Simulation summary

* SnGeSSe (No. 6), neutral S-on-Se antisite defect (next to 2 Ge and 1 Sn), 32-atom simulation cell, with respect to the elemental phases: MACE-MPA-0 (machine-learned potential) (remark: doubtful: it includes the strain energy of another functional's geometry) formation enthalpy -0.01 eV
* GeSi2 (No. 8), neutral Ge vacancy (site 4 of 4), Ge-rich limit, 36-atom supercell: PBE formation enthalpy 3.20 eV
* TaMoSe2Te2 (No. 187), neutral Te interstitial, 24-atom simulation cell, with respect to the elemental phases: vdW-DF-C09 (remark: doubtful: it includes the strain energy of another functional's geometry) formation enthalpy 3.22 eV
* Li2TaNbO6 (No. 146), neutral Nb-on-Ta antisite defect, 40-atom simulation cell, with respect to the elemental phases: SevenNet-0 (machine-learned potential) formation enthalpy 1.17 eV
* In2GaAlN4 (No. 82), neutral Ga-on-In antisite defect (site 1 of 2), 32-atom simulation cell, with respect to the elemental phases: PET-MAD-S 1.6 (machine-learned potential) formation enthalpy -0.79 eV
* ordered Cs0.25Rb0.75H (No. 221), neutral Rb interstitial, 32-atom simulation cell, with respect to the elemental phases: PBE+D3 (remark: doubtful: it includes the strain energy of another functional's geometry) formation enthalpy 2.28 eV
* TaVC (No. 156), neutral vanadium-on-Ta antisite defect, 27-atom simulation cell, with respect to the elemental phases: r2SCAN formation enthalpy 0.23 eV
* 4H-ZnS, neutral Zn vacancy (site 2 of 2), Zn-rich limit, 32-atom supercell: PBE formation enthalpy 4.02 eV
* spinel CdIn2O4, neutral Cd vacancy, 28-atom simulation cell, with respect to the elemental phases: PBE+D3(BJ) (remark: doubtful: it includes the strain energy of another functional's geometry) formation enthalpy 6.08 eV
* NiAl2 (No. 139), neutral C interstitial, Ni-rich limit, 27-atom supercell: LAK (remark: doubtful: it includes the strain energy of another functional's geometry) formation enthalpy 3.57 eV
* RhPt (No. 166), neutral Rh vacancy, Pt-rich limit, 32-atom supercell: rSCAN (remark: doubtful: it includes the strain energy of another functional's geometry) formation enthalpy 1.10 eV
* RuFeS4 (No. 10), neutral Fe-on-Ru antisite defect, (010) biaxial strain ε = +1.5% (indexed on the ordered crystal's axes), 24 atoms per cell, elemental reference states: r2SCAN (remark: doubtful: it includes the strain energy of another functional's geometry) formation enthalpy 0.37 eV
* KLaFeTaO6 (No. 99), neutral O vacancy (site 4 of 4), 30-atom simulation cell, with respect to the elemental phases: PBEsol (remark: not the ground state) formation enthalpy 3.48 eV
* YRu3B2 (No. 191), neutral B vacancy, 36-atom simulation cell, with respect to the elemental phases: PET-MAD-S 1.6 (machine-learned potential) formation enthalpy 2.23 eV
* ordered Zn0.5Cd0.5Te (No. 122), neutral Zn vacancy, 32-atom simulation cell, with respect to the elemental phases: MACE-MPA-0 (machine-learned potential) formation enthalpy 1.40 eV
* TaMo3S8 (No. 25), neutral O interstitial, 24-atom simulation cell, with respect to the elemental phases: r2SCAN+D3(BJ) formation enthalpy -0.08 eV
* Lu2YN3 (No. 71), neutral Y-on-Lu antisite defect, 30-atom simulation cell, with respect to the elemental phases: PET-MAD-S 1.6 (machine-learned potential) formation enthalpy 0.30 eV
* LuScSi2O7 (No. 5), neutral F interstitial, 33-atom simulation cell, with respect to the elemental phases: LDA (remark: doubtful: it includes the strain energy of another functional's geometry) formation enthalpy -0.65 eV
* cubic SrHfO3 (Pm-3m), neutral Sr vacancy, 40-atom cell, from the pure elements: SevenNet-0 (machine-learned potential) formation enthalpy 7.46 eV
* Y3InN4 (Pmmm), neutral Cu interstitial, 32-atom cell, from the pure elements: LDA (remark: doubtful: it includes the strain energy of another functional's geometry) formation enthalpy 3.66 eV
* ordered AlP0.6As0.4 (No. 119), neutral As vacancy, 50-atom simulation cell, with respect to the elemental phases: r2SCAN formation enthalpy 4.25 eV
* Cd3HgSe4 (R3m), neutral Hg vacancy, 32-atom cell, from the pure elements: PET-OMat-S (machine-learned potential) formation enthalpy 2.03 eV
* InAlGa2O6 (No. 8), neutral Ga vacancy (site 2 of 2), 30-atom simulation cell, with respect to the elemental phases: LDA (remark: doubtful: it includes the strain energy of another functional's geometry) formation enthalpy 9.43 eV
* Zn3S2Se (No. 8), neutral S vacancy (site 1 of 2), +1.2% biaxial strain in the (11-20) plane (cubic {110}), 24-atom supercell, referenced to the pure elements: PBE formation enthalpy 3.67 eV
* ScNbSi4 (I4/mmm), neutral C interstitial, 24-atom cell, from the pure elements: PBE (remark: doubtful: it includes the strain energy of another functional's geometry) formation enthalpy 1.30 eV
* Sn2GeSi9 (No. 157), neutral Ge interstitial, 36-atom simulation cell, with respect to the elemental phases: PET-MAD-S 1.6 (machine-learned potential) formation enthalpy 2.93 eV
* Si4GeSn3 (R3m), neutral Si vacancy (site 3 of 4), 32-atom cell, from the pure elements: PBEsol formation enthalpy 1.40 eV
* Li2S (No. 71), neutral S interstitial, +3.6% biaxial (110) strain, 24-atom supercell, Li-rich conditions: PET-OMat-S+D3(BJ) (machine-learned potential) formation enthalpy 5.34 eV
* NbMo3S8 (No. 25), neutral Nb-on-Mo antisite defect (site 2 of 3), 24-atom simulation cell, with respect to the elemental phases: rVV10 (remark: doubtful: it includes the strain energy of another functional's geometry) formation enthalpy -0.41 eV
* ordered In0.25Al0.75N (No. 8), neutral H interstitial, 32-atom simulation cell, with respect to the elemental phases: PBE (remark: doubtful: it includes the strain energy of another functional's geometry) formation enthalpy 2.46 eV
* Ag (Fm-3m), neutral N interstitial, 27-atom cell, from the pure elements: LDA (remark: doubtful: it includes the strain energy of another functional's geometry) formation enthalpy 2.32 eV
* AlB5As6 (No. 6), neutral B vacancy (site 4 of 5), 24-atom simulation cell, with respect to the elemental phases: PBEsol (remark: doubtful) formation enthalpy 1.40 eV